Simulation summary

Pnma Sb2S3(101) on Fd-3m Si(110), fit 3
functional: r2SCAN+rVV10 with HSE06 band edges
valence band lineup (Sb₂S₃ measured from Si): -0.212 eV
conduction band lineup (Sb₂S₃ measured from Si): 0.457 eV

Bi₂SeS₂ [No. 166]
functional: r2SCAN+D4
net magnetization: 0.00 μB/atom

rock-salt MgO(100) with a trigonal MgBe₂N₂(101̄1) overlayer
functional: r2SCAN+rVV10
W_sep: 1.70 J/m2
shortest interatomic distance across the interface: 1.70 Å
interface dipole: 1.34 eV

1T-PdTe₂(0001) contact to tetragonal InPS₄(100)
functional: r2SCAN+rVV10 with HSE06 band edges
remark: this method failed a lab check: a barrier's change between two metals on one substrate
electron Schottky barrier: 1.65 eV
hole Schottky barrier: 1.81 eV

tetragonal AgIn₅Se₈(001)/tetragonal BaCu₂O₂(001) heterointerface
functional: r2SCAN+rVV10 with HSE06 band edges
valence band lineup (AgIn₅Se₈ measured from BaCu₂O₂): -0.894 eV
conduction band lineup (AgIn₅Se₈ measured from BaCu₂O₂): -2.30 eV

P63/mmc Tb(0001) on Im-3m Cr(111)
functional: r2SCAN+rVV10
W_sep: 3.51 J/m2
shortest interatomic distance across the interface: 2.62 Å
contact potential difference V_CPD: -0.402 eV

tetragonal ZrO₂(101) with a 1T'-MoTe₂(001) overlayer
functional: r2SCAN+rVV10
shortest interatomic distance across the interface: 3.19 Å
interface dipole: -0.507 eV

tetragonal NbO₂(100) with a cubic PbSe(110) overlayer
functional: r2SCAN+rVV10
W_sep: 0.666 J/m2
shortest interatomic distance across the interface: 2.40 Å
interface dipole: -0.113 eV

interface of Ga₀.₅In₀.₅P with GaAs on a (001) GaAs substrate
functional: HSE06+SOC
conduction band lineup (GaAs measured from Ga0.5In0.5P): -0.175 eV
valence band lineup (Ga0.5In0.5P measured from GaAs): -0.460 eV
theoretical band gap of Ga0.5In0.5P: 1.94 eV
theoretical band gap of GaAs: 1.30 eV
expt.: the interface of GaAs with In0.5Ga0.5P: conduction band offset = 0.19 eV (In0.5Ga0.5P's edge is the higher), valence band offset = 0.29 eV (GaAs's edge is the higher)

cubic SrZrO₃(100) with a tetragonal WB(001) overlayer
functional: r2SCAN+rVV10
remark: this method failed a lab check: work of separation
W_sep: 1.49 J/m2

fcc Pt(111) contact to rhombohedral AlF₃(011̄2), coincidence cell 4
functional: r2SCAN+rVV10 with HSE06 band edges
remark: this method failed a lab check: a barrier's change between two metals on one substrate
electron Schottky barrier: 2.60 eV
hole Schottky barrier: 8.15 eV

RbFe2Te3 [Cmcm], (310) surface
functional: r2SCAN
remark: perhaps lowered by a distortion
surface energy σ: 0.19 J/m2

cubic CoSi₂(110) with a cubic HfW₂(111) overlayer, coincidence cell 2
functional: r2SCAN+rVV10
W_sep: 4.99 J/m2
shortest interatomic distance across the interface: 2.38 Å
contact potential difference V_CPD: -1.30 eV

F-43m YNiSb(110) on Immm CsS(101)
functional: r2SCAN+rVV10
W_sep: 1.64 J/m2
shortest interatomic distance across the interface: 2.30 Å
interface dipole: 2.80 eV

orthorhombic BaPd(010) contact to rhombohedral SrCN₂(011̄2)
functional: r2SCAN+rVV10 with HSE06 band edges
remark: this method failed a lab check: a barrier's change between two metals on one substrate
electron Schottky barrier: 0.905 eV
hole Schottky barrier: 3.50 eV

cubic ZnS(100) with a body-centered tetragonal In(110) overlayer
functional: r2SCAN+rVV10
remark: this method failed a lab check: work of separation
W_sep: 0.915 J/m2